With HSE06+D3, we obtain for PrTeI (space group Pmmn) a formation energy from the elements of -1.62 eV atom⁻¹.

With r²SCAN+rVV10, we obtain for Y$_2$Cu$_2$Ag (space group P4/mbm) a formation energy from the elements of -0.23 eV atom⁻¹.

With r²SCAN+rVV10, we obtain for La$_4$In$_2$N (space group I4/mmm) a formation energy from the elements of -0.82 eV atom⁻¹.

Calculations on Li$_2$PdBr$_4$ (space group C2/m) with r²SCAN+rVV10 yield a formation energy from the elements of -1.13 eV atom⁻¹.

With r²SCAN+U, we obtain for Zn4V2O9 (space group P21) a formation energy from the elements of -2.03 eV atom⁻¹.

With r2SCAN, we obtain for Sc$_5$Se$_4$ (space group I4/m) a formation energy from the elements of -1.51 eV atom⁻¹.

Calculations on CoCd$_4$In$_7$Sn$_4$As$_{16}$ (space group I$\bar{4}$) with r²SCAN+rVV10 yield a formation energy from the elements of -0.22 eV atom⁻¹.

With r2SCAN, we obtain for Tb$_2$RuGe$_2$ (space group C2/m) a formation energy from the elements of -0.88 eV atom⁻¹.

Calculations on Sb$_2$S (space group P2$_1$/m) with r²SCAN+D4 yield a formation energy from the elements of -0.05 eV atom⁻¹.

Calculations on KCa$_8$Mn$_{15}$Sb$_{16}$ (space group Cm) with r²SCAN+rVV10 yield a formation energy from the elements of -0.59 eV atom⁻¹.

Calculations on AgCuZnSiTe$_4$ (space group I$\bar{4}$) with r²SCAN+rVV10 yield a formation energy from the elements of -0.21 eV atom⁻¹.

With r2SCAN, we obtain for Ga$_2$Al$_4$O$_9$ (space group C2/m) a formation energy from the elements of -2.89 eV atom⁻¹.